First-principles data

formula  case  method  remark  result
the reaction CH2* → CH* + H* on Si-terminated C49-TiSi2(021) (axes a < c < b)  -  rev-vdW-DF2  -  TS C···H distance (bond cleavage) 1.64 Å; TS imaginary mode frequency with a frozen slab (absolute value) 926 cm-1; transition-state net Bader charge of the adsorbate -1.56 e; ZPE(TS) − ZPE(reactant state) -0.14 eV
reaction Ru(EtCp)(dmpd)* + O* → Ru(cyclo[C(CHCH3)CHCHCHCH])(dmpd)* + OH* on Ru(0001) precovered with 7.5 O per nm²  1.59 nm² cell, dmpd: 2,4-dimethylpentadienyl  rev-vdW-DF2  the barrier may be too high, as the path starts above the reactants' lowest state  TS C···H distance (bond cleavage) 1.47 Å; H–O distance in the transition state, forming bond 1.13 Å; TS imaginary mode frequency with a frozen slab (absolute value) 845 cm-1; transition-state net Bader charge of the adsorbate -0.12 e; ZPE(TS) − ZPE(reactant state) -0.16 eV
reaction CHC* + O* → C2* + OH* on the Mo(111) surface  -  rev-vdW-DF2  -  TS C···H distance (bond cleavage) 1.42 Å; H–O distance in the transition state, forming bond 1.35 Å; TS imaginary mode frequency with a frozen slab (absolute value) 1456 cm-1; transition-state net Bader charge of the adsorbate -2.44 e; ZPE(TS) − ZPE(reactant state) -0.09 eV
reaction Ni(dmap)* → Ni(CH3N(CH3)CHCH(CH3)O)* + H* on Si-terminated NiSi2(111)  dmap: 1-dimethylamino-2-propoxide  rev-vdW-DF2  the barrier may be too low, as DFT didn't follow the whole path  TS C···H distance (bond cleavage) 1.53 Å; TS imaginary mode frequency with a frozen slab (absolute value) 843 cm-1; transition-state net Bader charge of the adsorbate -0.60 e; ZPE(TS) − ZPE(reactant state) -0.18 eV
the reaction CHNH* → CNH* + H* on Ni/Si-terminated NiSi(111)  -  rev-vdW-DF2  -  TS C···H distance (bond cleavage) 1.72 Å; TS imaginary mode frequency with a frozen slab (absolute value) 656 cm-1; transition-state net Bader charge of the adsorbate -1.90 e; ZPE(TS) − ZPE(reactant state) -0.16 eV
splitting of chemisorbed CH3CHCHC into adsorbed CH2CHCHC and a hydrogen adatom on Si-terminated Mo3Si(110)  -  rev-vdW-DF2  -  TS C···H distance (bond cleavage) 1.83 Å; TS imaginary mode frequency with a frozen slab (absolute value) 643 cm-1; transition-state net Bader charge of the adsorbate -2.32 e; ZPE(TS) − ZPE(reactant state) -0.19 eV
formation of cyclo[CCCH2CH2CCHCH2CH2]* and H* from cyclo[CCH2CH2CCHCH2CH2CH]* on the Ir(211) facet  -  rev-vdW-DF2  -  TS C···H distance (bond cleavage) 1.32 Å; TS imaginary mode frequency with a frozen slab (absolute value) 61 cm-1; transition-state net Bader charge of the adsorbate -0.35 e; ZPE(TS) − ZPE(reactant state) -0.09 eV
reaction Co(Me-amd)* → Co(CH3NC(CH3)NCH2)* + H* on Co(0001)  Me-amd: N,N'-dimethylacetamidinate  rev-vdW-DF2  -  TS C···H distance (bond cleavage) 1.51 Å; TS imaginary mode frequency with a frozen slab (absolute value) 938 cm-1; transition-state net Bader charge of the adsorbate -0.34 e; ZPE(TS) − ZPE(reactant state) -0.17 eV
reaction Ni(dmap)2* → Ni(CH3N(CH3)CH2C(CH3)O)(dmap)* + H* on Ni-terminated δ-Ni2Si(100) (axes b < a < c)  dmap: 1-dimethylamino-2-propoxide  rev-vdW-DF2  the barrier may be too low, as DFT didn't follow the whole path  TS C···H distance (bond cleavage) 1.63 Å; TS imaginary mode frequency with a frozen slab (absolute value) 478 cm-1; transition-state net Bader charge of the adsorbate -0.06 e; ZPE(TS) − ZPE(reactant state) -0.21 eV
the reaction Me-amd* + O* → CH3NC(CH3)NCH2* + OH* on Rh(111)  Me-amd: N,N'-dimethylacetamidinate  rev-vdW-DF2  -  TS C···H distance (bond cleavage) 1.38 Å; H–O distance in the transition state, forming bond 1.41 Å; TS imaginary mode frequency with a frozen slab (absolute value) 1422 cm-1; transition-state net Bader charge of the adsorbate -0.90 e; ZPE(TS) − ZPE(reactant state) -0.16 eV
splitting of chemisorbed CH3CHCHC(CH3)O into adsorbed CH3CCHC(CH3)O and a hydrogen adatom on Si-terminated CoSi2(111)  -  rev-vdW-DF2  -  TS C···H distance (bond cleavage) 1.81 Å; TS imaginary mode frequency with a frozen slab (absolute value) 557 cm-1; transition-state net Bader charge of the adsorbate -1.55 e; ZPE(TS) − ZPE(reactant state) -0.15 eV
surface reaction CCHCHCHC_ads → CCHCHCC_ads + H_ads on IrAl(110), Al/Ir termination  -  rev-vdW-DF2  -  TS C···H distance (bond cleavage) 1.36 Å; TS imaginary mode frequency with a frozen slab (absolute value) 676 cm-1; transition-state net Bader charge of the adsorbate -1.51 e; ZPE(TS) − ZPE(reactant state) -0.17 eV
decomposition of adsorbed CH3CH to adsorbed CH3C and adsorbed H on the silicon-terminated (10-11) face of hexagonal MoSi2  -  rev-vdW-DF2  -  TS C···H distance (bond cleavage) 1.58 Å; TS imaginary mode frequency with a frozen slab (absolute value) 994 cm-1; transition-state net Bader charge of the adsorbate -1.44 e; ZPE(TS) − ZPE(reactant state) -0.15 eV
reaction Rh(Me-amd)* → Rh(CH3NC(CH3)NCH2)* + H* on Al/Rh-terminated RhAl(110)  Me-amd: N,N'-dimethylacetamidinate  rev-vdW-DF2  the barrier may be too low, as DFT didn't follow the whole path  TS C···H distance (bond cleavage) 1.88 Å; TS imaginary mode frequency with a frozen slab (absolute value) 252 cm-1; transition-state net Bader charge of the adsorbate -0.78 e; ZPE(TS) − ZPE(reactant state) -0.18 eV
splitting of chemisorbed CH3OH into adsorbed CH2OH and a hydrogen adatom on Al-terminated RuAl(100)  -  rev-vdW-DF2  -  TS C···H distance (bond cleavage) 1.46 Å; TS imaginary mode frequency with a frozen slab (absolute value) 1331 cm-1; transition-state net Bader charge of the adsorbate -0.68 e; ZPE(TS) − ZPE(reactant state) -0.18 eV
surface reaction CH3CHCH2_ads → CH3CHCH_ads + H_ads on NiAl(110), Al/Ni termination  -  rev-vdW-DF2  -  TS C···H distance (bond cleavage) 1.78 Å; TS imaginary mode frequency with a frozen slab (absolute value) 716 cm-1; transition-state net Bader charge of the adsorbate -0.71 e; ZPE(TS) − ZPE(reactant state) -0.17 eV
H-transfer step from adsorbed CH3CH2OH to the Cu(111) surface, CH3CH2OH* → CH2CH2OH* + H*  -  rev-vdW-DF2  -  TS C···H distance (bond cleavage) 1.72 Å; TS imaginary mode frequency with a frozen slab (absolute value) 878 cm-1; transition-state net Bader charge of the adsorbate -0.22 e; ZPE(TS) − ZPE(reactant state) -0.17 eV
H-transfer step from adsorbed CH3CH(CH3)OH to the Ni(111) surface, CH3CH(CH3)OH* → CH3C(CH3)OH* + H*  -  rev-vdW-DF2  -  TS C···H distance (bond cleavage) 1.73 Å; TS imaginary mode frequency with a frozen slab (absolute value) 729 cm-1; transition-state net Bader charge of the adsorbate 0.01 e; ZPE(TS) − ZPE(reactant state) -0.20 eV
surface reaction CH2N_ads → HCN_ads + H_ads on TiN(100), N/Ti termination  -  rev-vdW-DF2  -  TS C···H distance (bond cleavage) 2.24 Å; TS imaginary mode frequency with a frozen slab (absolute value) 82 cm-1; transition-state net Bader charge of the adsorbate -0.61 e; ZPE(TS) − ZPE(reactant state) -0.14 eV
surface reaction CH3CCH2_ads → CH3CCH_ads + H_ads on CoSi(100), Co/Si termination  -  rev-vdW-DF2  -  TS C···H distance (bond cleavage) 1.61 Å; TS imaginary mode frequency with a frozen slab (absolute value) 878 cm-1; transition-state net Bader charge of the adsorbate -1.04 e; ZPE(TS) − ZPE(reactant state) -0.15 eV
the reaction Ti(CH3CH(CH2)CH3)I3* → Ti(CH3C(CH2)CH3)I3* + H* on Al-terminated γ-TiAl(110)  -  rev-vdW-DF2  further bonds break past the saddle  TS C···H distance (bond cleavage) 1.76 Å; TS imaginary mode frequency with a frozen slab (absolute value) 967 cm-1; transition-state net Bader charge of the adsorbate -1.91 e; ZPE(TS) − ZPE(reactant state) -0.22 eV